Compound & Space group & Functional & Remark & Enthalpy of mixing ΔH$_{mix}$ from the P63/m end members V$_{3}$S$_{4}$ and Fe$_{3}$S$_{4}$ [meV/atom] \\
\hline
VFe$_{2}$S$_{4}$ (vanadium iron sulfide) & Pm, No. 6 & PBEsol & doubtful: the cell and its end members may not have kept one structure & -35.10 \\
VFe5S8 & Pm & SCAN+rVV10 & doubtful: it includes the strain energy of another functional's geometry & 36.91 \\